DFT results

| formula | space group | theory | remark | result |
|---|---|---|---|---|
| Y3InO6 | R-3, rhombohedral | G0W0 with the Bethe-Salpeter equation (from r2SCAN) | - | energy of the lowest direct exciton by G0W0 and the Bethe-Salpeter equation 5.47 eV; calculated binding energy of the exciton that the optical gap counts 0.41 eV |
| Rb2Ti4O9 | C2/m | G0W0 with the Bethe-Salpeter equation (from r2SCAN) | - | energy of the lowest direct exciton by G0W0 and the Bethe-Salpeter equation 4.16 eV |
| ScAsO3 | P2_1/m, monoclinic | G0W0 with the Bethe-Salpeter equation (from r2SCAN) | - | energy of the lowest direct exciton by G0W0 and the Bethe-Salpeter equation 5.63 eV; calculated binding energy of the exciton that the optical gap counts 1.27 eV |
| Ti3SnO8 | P2, monoclinic | G0W0 with the Bethe-Salpeter equation (from r2SCAN) | - | energy of the lowest direct exciton by G0W0 and the Bethe-Salpeter equation 3.94 eV; calculated binding energy of the exciton that the optical gap counts 0.43 eV |
| BaGa(BO3)F2 | P6_3/m, hexagonal | G0W0 with the Bethe-Salpeter equation (from r2SCAN) | - | energy of the lowest direct exciton by G0W0 and the Bethe-Salpeter equation 8.17 eV; calculated binding energy of the exciton that the optical gap counts 0.94 eV |
| YAsO3 | R3m, rhombohedral | G0W0 with the Bethe-Salpeter equation (from r2SCAN) | - | energy of the lowest direct exciton by G0W0 and the Bethe-Salpeter equation 5.77 eV; calculated binding energy of the exciton that the optical gap counts 1.05 eV |
| InB3O6 | C2, monoclinic | G0W0 with the Bethe-Salpeter equation (from r2SCAN) | - | energy of the lowest direct exciton by G0W0 and the Bethe-Salpeter equation 6.20 eV; calculated binding energy of the exciton that the optical gap counts 0.90 eV |
| α-SrGe(PO4)2 | - | G0W0 with the Bethe-Salpeter equation (from r2SCAN) | - | energy of the lowest direct exciton by G0W0 and the Bethe-Salpeter equation 7.03 eV; calculated binding energy of the exciton that the optical gap counts 1.17 eV |
| K2HfF6 | C2/c | G0W0 with the Bethe-Salpeter equation (from r2SCAN) | - | energy of the lowest direct exciton by G0W0 and the Bethe-Salpeter equation 8.34 eV; calculated binding energy of the exciton that the optical gap counts 3.01 eV |
| NaInSi2O6 clinopyroxene | - | G0W0 with the Bethe-Salpeter equation (from r2SCAN) | - | energy of the lowest direct exciton by G0W0 and the Bethe-Salpeter equation 6.46 eV; calculated binding energy of the exciton that the optical gap counts 0.64 eV |
| Y2O2(O2) | C2/m, monoclinic | G0W0 with the Bethe-Salpeter equation (from r2SCAN) | - | energy of the lowest direct exciton by G0W0 and the Bethe-Salpeter equation 4.84 eV; calculated binding energy of the exciton that the optical gap counts 1.82 eV |
| PbIn2O5 | Cmcm, orthorhombic | G0W0 with the Wannier-Mott model (from r2SCAN) | with the binding by the Wannier-Mott model | energy of the lowest direct exciton by G0W0 and the Bethe-Salpeter equation 1.80 eV |